First-principles data

crystal  symmetry  case  theory  result
CaO  -  (110) face, 3.4 Å slab  HSE06@PBE  ionization potential 5.1 eV
GeSb2Te4  R3m, rhombohedral  ultrathin sheet, 1-layer slab  HSE06  calculated band gap 0.6 eV